According to r2SCAN+rVV10 on rev-vdW-DF2 geometries, an ordered monolayer of the carboxylic acid C11H5F17O2 (R-COOH → RCOO* + ½ H2, R = 1H,1H,2H,2H-perfluorodecyl) on bare Pt(111) (2.5 molecules per nm², 1 per cell) (remark: not checked against measurements) has an energy of reaction per attached molecule starting from the unfunctionalised substrate and the gas (negative if downhill) of -1.13 eV and a substrate work function before coating of 5.84 eV.
At the rev-vdW-DF2 level, an ordered monolayer of the phosphonic acid C10H6F17O3P (R-PO(OH)2 → RPO3* + H2, R = 1H,1H,2H,2H-perfluorodecyl) on (111) face of bare silver (1-molecule cell, 2.78 molecules/nm²) (remark: not checked against measurements) shows an energy of reaction per attached molecule starting from the unfunctionalised substrate and the gas (negative if downhill) of -0.52 eV, an energy change per unit area on reaction of the gas with the uncoated surface (negative if energy is released) of -1.4 eV/nm² and a substrate work function before coating of 4.77 eV.